Formula; Symmetry; Case; Functional; Remark; Result
(11-20) CaLa2P surface; R-3m, no. 166; t_film = 6.0 Å; PBEsol; -; electronic density of states near the Fermi level (within about 0.2 eV) 1.579 states/eV per atom
ZrCo2Ni4; I4/mmm; -; r2SCAN; -; "electronic density of states near the Fermi level (within about 0.2 eV) 0.859 states/eV per atom; DOS spin polarization near E_F -54.86 %; largest single-site spin moment (m_max) 1.866 Bohr magnetons"
Y2IrIn; P4/mmm, no. 123; -; vdW-DF3-opt1; doubtful; electronic density of states near the Fermi level (within about 0.2 eV) 0.499 states/eV per atom
Sr3RuC4; C2/m; (010) surface, 5.6 Å film; r2SCAN+SOC; -; electronic density of states near the Fermi level (within about 0.2 eV) 0.456 states/eV per atom
(1 0 1) TiBi2 surface; I4/mcm, no. 140; t_film = 6.7 Å; PBEsol; -; electronic density of states near the Fermi level (within about 0.2 eV) 0.763 states/eV per atom
(11-20) Pt3Pd2Zn4 surface; P-3m1, no. 164; t_film = 8.5 Å; r2SCAN; -; electronic density of states near the Fermi level (within about 0.2 eV) 0.313 states/eV per atom
CsAgBiCl6; C2; (100) surface, 10.7 Å film; HSEsol; doubtful: the average over energy may be far from the value at the Fermi level itself, and can even change the other way; electronic density of states near the Fermi level (within about 0.2 eV) 0.411 states/eV per atom
Zr3Pt3ZnAl2; -; (010)-oriented slab, thickness ≈ 12 Å, indexed as {10-10} in the underlying hexagonal cell, Pd substituted for the outermost Pt; PBEsol; -; electronic density of states near the Fermi level (within about 0.2 eV) 0.761 states/eV per atom
Sc5Pd4Zn; P4/mmm; (101) surface, 9.6 Å film; BEEF-vdW; -; electronic density of states near the Fermi level (within about 0.2 eV) 0.871 states/eV per atom
RhSn4; I41/acd; (001) surface, 11.6 Å film; PBEsol; -; electronic density of states near the Fermi level (within about 0.2 eV) 0.505 states/eV per atom
(1 0 0) InCu3Au4Sn4 surface; C2/m, no. 12; t_film = 19.9 Å; rev-vdW-DF2; -; electronic density of states near the Fermi level (within about 0.2 eV) 0.335 states/eV per atom
(1 0 1) Sc4AgZn surface; P4/mmm, no. 123; t_film = 9.4 Å; v2-sregTM; -; electronic density of states near the Fermi level (within about 0.2 eV) 1.575 states/eV per atom